First-principles data

## Mo3Ta2 (space group I4/mmm, No. 139)
HSEsol results
density of states within about 0.2 eV of the Fermi level: 0.466 states/eV per atom
shear modulus (Hill average): 101.2 GPa
Young's modulus (Hill average): 269.4 GPa
elastic constant C11: 479.9 GPa
elastic constant C12: 150.0 GPa
elastic constant C13: 166.5 GPa

## ZrNbC2 (space group P4/mmm), on the lattice of TiNbC2
DFT (PBEsol) results
density of states within about 0.2 eV of the Fermi level: 0.284 states/eV per atom
mean Fermi velocity: 7.132 10⁵ m/s

## Cu2Ni2Co (space group Imm2, No. 44), keeping the RuNi2Cu2 lattice
DFT (r2SCAN) results
density of states within about 0.2 eV of the Fermi level: 0.696 states/eV per atom
spin polarisation near the Fermi level: -52.39 %
largest spin moment on one atom: 2.012 μB

## SrAuGe2 (space group Cmcm), +2% biaxial strain in the (001) plane
DFT (r2SCAN) results
density of states within about 0.2 eV of the Fermi level: 0.324 states/eV per atom
energy relative to the unstrained cell: 2.901 meV/atom
mean in-plane stress, positive in tension: 1.288 GPa

## Bi3S4 (space group R-3m), +1.6% biaxial strain in the (0001) plane
OFR2 results
density of states within about 0.2 eV of the Fermi level: 0.337 states/eV per atom

## GaMgLa (space group P6_3/mmc, No. 194)
r²SCAN+D3(BJ) results
density of states within about 0.2 eV of the Fermi level: 0.604 states/eV per atom

## VSn2S6 (space group R-3), on the lattice of NbSn2S6
r²SCAN+rVV10 results
density of states within about 0.2 eV of the Fermi level: 0.385 states/eV per atom

## Hf3ZrSi2Te2 (space group P3m1)
DFT-LDA results
density of states within about 0.2 eV of the Fermi level: 0.262 states/eV per atom

## CdRhSr2N (space group P4/mmm, No. 123), uniaxially strained by -2% along [001]
revTPSS results
density of states within about 0.2 eV of the Fermi level: 0.407 states/eV per atom

## NbV2B4 (space group Immm, No. 71), keeping the Zr2NbB4 lattice
rev-vdW-DF2 results
density of states within about 0.2 eV of the Fermi level: 0.547 states/eV per atom

## TaMoCo6 (space group I4mm)
PBEsol+SOC results
density of states within about 0.2 eV of the Fermi level: 1.127 states/eV per atom

## Mo2As3 (space group C2/m, No. 12), biaxially strained by -1.6% in the (001) plane
DFT (r2SCAN) results
density of states within about 0.2 eV of the Fermi level: 0.368 states/eV per atom
energy relative to the unstrained cell: 7.225 meV/atom
mean in-plane stress, positive in tension: -4.362 GPa

## BaSrNiSbO6 (space group F-43m), -1% biaxial strain in the (001) plane
DFT (r2SCAN) results
density of states within about 0.2 eV of the Fermi level: 0.164 states/eV per atom
energy relative to the unstrained cell: 2.459 meV/atom
mean in-plane stress, positive in tension: -3.010 GPa

## GaHgSe2 (space group I4/mcm, No. 140), P = 2 GPa
hybrid DFT (HSE06) results
density of states within about 0.2 eV of the Fermi level: 0.339 states/eV per atom

## MoSc2S (space group R-3m, No. 166)
SCAN results
density of states within about 0.2 eV of the Fermi level: 0.741 states/eV per atom
mean Fermi velocity: 2.664 10⁵ m/s
spin polarisation near the Fermi level: -8.75 %
largest spin moment on one atom: 0.708 μB

## Ti2Fe2In (space group P4/mbm)
PBEsol+SOC results
density of states within about 0.2 eV of the Fermi level: 0.914 states/eV per atom
largest spin moment on one atom: 1.714 μB
largest orbital moment on one atom, in size: 0.057 μB

## Al3PtY4 (space group Pmm2, No. 25)
TM results
density of states within about 0.2 eV of the Fermi level: 0.810 states/eV per atom

## Hf3Mo2C2N3 (space group R3m)
DFT (r2SCAN) results
density of states within about 0.2 eV of the Fermi level: 0.400 states/eV per atom

## GaCdTiMg (space group Pmmm, No. 47), keeping the MgTiZnGa lattice
hybrid DFT (HSE06) results
density of states within about 0.2 eV of the Fermi level: 0.294 states/eV per atom
mean Fermi velocity: 6.565 10⁵ m/s

## Co2Y2Mg3 (space group C2/m, No. 12)
DFT (PBEsol) results
density of states within about 0.2 eV of the Fermi level: 0.770 states/eV per atom

## Mn3Nb2Ti (space group P4/mmm, No. 123)
vdW-DF results
remark: doubtful: the average over energy may be far from the value at the Fermi level itself, and can even change the other way
density of states within about 0.2 eV of the Fermi level: 0.729 states/eV per atom

## Ni8N (space group Fm-3m, No. 225), uniaxially strained by +0.5% along [001]
rMS-RPBEl results
density of states within about 0.2 eV of the Fermi level: 1.134 states/eV per atom
spin polarisation near the Fermi level: -45.18 %
largest spin moment on one atom: 0.772 μB

## Pd4V3Ta (space group Pmm2, No. 25)
DFT (PBEsol) results
density of states within about 0.2 eV of the Fermi level: 0.874 states/eV per atom

## NbZn2Al (space group P4/mmm)
optB88-vdW results
density of states within about 0.2 eV of the Fermi level: 0.236 states/eV per atom
mean Fermi velocity: 6.519 10⁵ m/s

## Al2Cu2Pd2TiZr (space group P-4m2, No. 115), uniaxially strained by +2.25% along [001]
DFT (PBEsol) results
density of states within about 0.2 eV of the Fermi level: 0.459 states/eV per atom
energy relative to the unstrained cell: 1.593 meV/atom
uniaxial stress, positive in tension: 1.452 GPa

## GaCo2Ir2Fe2Si (space group P-4m2, No. 115)
hybrid DFT (HSE06) results
density of states within about 0.2 eV of the Fermi level: 0.193 states/eV per atom
spin polarisation near the Fermi level: 53.79 %
largest spin moment on one atom: 3.462 μB

## AgSrAs (space group P-6m2, No. 187)
DFT (r2SCAN) results
density of states within about 0.2 eV of the Fermi level: 0.117 states/eV per atom
shear modulus (Hill average): 30.26 GPa
Young's modulus (Hill average): 76.68 GPa
elastic constant C11: 124.8 GPa
elastic constant C12: 52.56 GPa
elastic constant C13: 17.51 GPa

## PtMo2S6 (space group C2/m, No. 12), P = 6 GPa
r²SCAN+rVV10 results
density of states within about 0.2 eV of the Fermi level: 0.277 states/eV per atom

## Cu2GeSTe2 (space group Imm2)
hybrid DFT (HSE06) results
density of states within about 0.2 eV of the Fermi level: 0.127 states/eV per atom

## In2V3TiB2 (space group P3m1, No. 156), keeping the TiV3In2C2 lattice
MVS results
density of states within about 0.2 eV of the Fermi level: 0.461 states/eV per atom

## ε-Ti2N (space group P4_2/mnm, No. 136), applied [110]–[001] shear of +1.5%
r²SCAN-L results
density of states within about 0.2 eV of the Fermi level: 0.480 states/eV per atom

## Ag3Mo4 (space group Fmmm, No. 69)
DFT (r2SCAN) results
density of states within about 0.2 eV of the Fermi level: 0.731 states/eV per atom